TASK on r2SCAN+rVV10 geometries run on 2H-WS2 (P63/mmc) substitutionally doped with titanium to 7.7×10²⁰ cm⁻³ (4.17% of the tungsten sites), layered bulk crystal, periodic neutral dopants, pristine r2SCAN+rVV10 cell, no SOC (remark: not checked against measurements; its carriers just fill a band of the ordered array, and might be free in a random alloy) finished: Ev(doped) − Ev(undoped) for the lowest sublevel of the split edge = -0.726 eV, spectral weight of the lowest VBM-derived level = 11 %, doping shift ΔEv of the second-lowest-energy component of the split VB edge = 0.181 eV, VBM spectral weight (second split component from the bottom) = 88 %
r²SCAN run on monoclinic zirconium oxide [P21/c, No. 14], La(Zr)-Ga(Zr), charge -2, atom: Ga with 6 O at 1.89 to 2.18 Å, part of the defect finished: net Bader charge on Ga in the ground state = 1.99 e
r²SCAN run on polar orthorhombic hafnium dioxide [Pca21, No. 29], Si(Hf)-Si(Hf), charge -2, C1 symmetry, local vibrational mode: the 6th highest of 7 (remark: its lab check passed, but had no case like this; may lie within the host's longitudinal optical band) finished: harmonic vibrational frequency = 802 1/cm, harmonic LVM frequency (²⁸Si → ³⁰Si at both defect Si atoms) = 798 1/cm
HSE06-D3//r2SCAN+rVV10 run on BCl3 adsorbed on H-terminated Ge(111), with one H on each top Ge atom, associative (non-dissociative) adsorption at 0.80 nm⁻² (remark: not checked against measurements) finished: adsorption energy (negative if bound) = -0.36 eV
r²SCAN run on a-SiO2 with one OH per six Si and one extra Ag atom, q = +1 e, Fermi level in mid-gap, arithmetic mean over the global-minimum sites of the cells (remark: not checked against measurements; the glass is a bond-switching model) finished: solution energy relative to bulk Ag = 1.29 eV, solution energy (atomic Ag reference) = -1.59 eV
PBEsol on HSE06 geometries run on gallium mononitride, Mn(Ga)-As(N), charge +2, spin 1, about C3v symmetry, nucleus: Ga with 4 N at 1.91 to 2.01 Å, 2.91 Å from the atom with the most spin, mean of 3 alike finished: CQ(⁶⁹Ga) = 26.0 MHz, atomic spin population (Voronoi partitioning) = 0.010 electrons
RPBE on rescaled r2SCAN geometries run on molybdenum [Im-3m, No. 229], substitutional Cl-Cl pair on Mo sites, 108-site supercell, 2.78 Å apart on lattice sites 2.73 Å apart, no shared host neighbours (remark: the same calculation in r2SCAN missed its lab check on indium's pairs in Cu and Ag) finished: binding energy (positive for attraction) = 0.866 eV
HSE06//r2SCAN+rVV10 run on α-quartz SiO2(10-10) with 7.6 vicinal silanols per nm², after replacing 7.6 OH per nm² by Cl, 1.31 nm² cell finished: HOMO level of the slab's upper half relative to vacuum = -8.93 eV, vacuum-referenced CBM projected on the upper half of the slab = -1.27 eV